Formula & Case & Functional & Remark & Reaction energy for separately adsorbed reactants and products [eV] \\
\hline
conversion of adsorbed CH$_{3}$CH$_{2}$I to adsorbed C$_{2}$H$_{5}$ plus adsorbed iodine on Ir(111) covered beforehand by 1.9 hfac per nm² & 1.61 nm² cell, hfac: hexafluoroacetylacetonate & r2SCAN+rVV10//rev-vdW-DF2 & not checked against measurements & -1.20 \\
the reaction CH3CH2I* → C2H5* + I* on Rh(111) precovered with 3.0 CH2CHCH2 per nm² & 1.01 nm² cell & RPBE//rev-vdW-DF2 & not checked against measurements & -0.82 \\